First-principles data

| compound | case | functional | remark | thermodynamic transition level ε(+4/-2) relative to the valence band maximum of amorphous InGaZnO4 [eV] |
|---|---|---|---|---|
| N on O's site with added F near the interface of amorphous SiO2 on amorphous InGaZnO4 (model 2) | 3.5 Å into the amorphous InGaZnO4 from interface 1 | HSE06 | one site in one model; the glass itself may hold the carrier; includes a wider rearrangement of the stack; an unsure charge correction; its depth differs with its charge; this method missed its lab check | 2.29 |